Computed values

monoclinic Ba2Mn(HPO4)2(H2PO4)2 [P2_1/c] by r2SCAN+U shifted to the HSE06 gap → direct absorption onset at α = 1 μm⁻¹ 7.29 eV, computed offset of the absorption onset above the band gap 1.39 eV, direct absorption onset at α = 10 μm⁻¹ 8.15 eV, α_dir(589 nm) 0.00 per μm, limiting efficiency of a 0.5-micrometre-thick solar cell based on the direct absorption spectrum 0.0 %
tetragonal LaNiPdSb2 [P4/nmm] by DFT (r2SCAN) → mean Bader charge on lanthanum atoms 1.58 e, mean Bader charge on nickel atoms -0.36 e, mean Bader charge on palladium atoms -0.79 e, mean Bader charge on antimony atoms -0.21 e